First-principles data

crystal  case  functional  remark  shortest bond length Ir-Ir [Å]  longest bond length Ir-Ir [Å]  bond length Ir-S (to the adsorbate) [Å]
Ir(111)-(2×2) with 0.25 ML of O in fcc sites  surface Ir atom (bonded to 9 Ir, and to S of the adsorbate; 1.0 Å below the adsorbate-free surface's top heavy atom) beside intact adsorbed SOCl2, surface concentration Γ = 0.98 nm⁻²  r2SCAN+rVV10  at best metastable, as a reacted form is lower  2.73  2.86  2.18